{"compound": "AgAlTe2", "space_group": "P-4m2", "method": "DFT-HSE06", "lowest ω_opt(Γ) (< 0 if imaginary) [cm-1]": 46.17}
{"compound": "TaRh2B4", "space_group": "Immm", "system": "-1.5% uniaxial strain along [001]", "method": "SevenNet-0 (machine-learned potential)", "remark": "doubtful: it relaxed to a cell whose proportions differ from the given one's by over 8%", "lowest ω_opt(Γ) (< 0 if imaginary) [cm-1]": -175.5}